First-principles data

Task: estimate the HSE06-D3(BJ)//r2SCAN+rVV10 result for the reaction O-SiMe(NMe2)2* + H2O → O-SiMe(NMe2)(OH)* + HNMe2 (co-reactant's ligand exchange; following O-H* + SiMe(NMe2)3 → O-SiMe(NMe2)2* + HNMe2; the grafted Si is bonded to one O of the surface) on α-cristobalite SiO₂(101) surface with 4.9 single silanol groups/nm² (1.63 nm² surface cell) (remark: r2SCAN+rVV10 missed its lab check on barriers; a higher saddle may lie on the way).
Answer: barrier height ΔE‡ referenced to the adsorbed reactant state 1.01 eV, transition-state energy relative to the separated reactants 0.26 eV and reverse reaction barrier, measured from an intermediate 0.08 eV

Task: estimate the r2SCAN+rVV10 result for the etch step (*N)2SiF2 + HCl(g) → (*N)SiClF2 + *NH (HCl breaking the Si-N back bond; once the site has reacted with 1 HF) on amorphous Si3N4 with 4.3 NH2 and 4.3 NH per nm² (at the Si that starts bonded to F at 1.59, F at 1.61, N at 1.73 and N at 1.75 Å, whose 1.73 Å bond breaks, 1.16 nm² cell) (remark: this method missed its lab check on barriers; a higher saddle may lie on the way; a proton is already shared or passed in the adsorbed state; its edge-sharing tetrahedra may be unusually reactive; one patch of a glass that a learned potential made; one site of one small amorphous model; the surface is metastable, as it has a lower form).
Answer: ΔE‡ relative to the adsorbed reactants 1.82 eV

Task: estimate the r2SCAN+rVV10 result for the reaction GeH3C4H9(g) → GeH2C4H9* + H* (dissociative adsorption) at neighbouring atoms of two dimers in one row (bare Ge and bare Ge) on adsorbate-free Ge(001)-(2×1) (surface cell area 2.56 nm²) (remark: this method missed its lab check on barriers; a state with two lone dangling bonds may have a lower, spin-polarized form).
Answer: forward reaction barrier from the adsorbed state 0.57 eV, transition-state energy relative to the separated reactants -0.14 eV, ΔE‡_rev 1.62 eV and overall kinetic barrier (largest cumulative energy climb between any state and a later one) 0.57 eV

Q: What does HSE06-D3(BJ)//r2SCAN+rVV10 with a ωB97M-V cluster correction give for the etch step (*Si)SiF3 + Cl(g) → *Si• + SiClF3(g) (Cl• breaking the last Si-Si back bond; once the site has reacted with 2 F2) on Si(100)-(2×1):F with one F on each dimer atom (surface unit cell of 1.18 nm²) (remark: r2SCAN+rVV10 missed its lab check on barriers; a barrierless path may exist; its electronic state is in doubt; semilocal DFT tends to lower or remove radicals' barriers)?
A: The intrinsic barrier from the adsorbed state is 0.43 eV, the reverse activation barrier relative to the adsorbed products is 3.10 eV and the highest overall barrier between any state and a later state, with the desorption step counted is 0.43 eV.